Simulation summary

zinc-blende CdS in F-43m, Rh on Cd's site; DD-RSH-CAM; shortest Rh–S bond length, q = +2: 2.25 Å; Rh off-site displacement, q = +2: 0.08 Å; shortest Rh–S bond length, q = +1: 2.31 Å; Rh off-site displacement, q = +1: 0.02 Å; shortest Rh–S bond length, q = 0: 2.46 Å; Rh off-site displacement, q = 0: 0.03 Å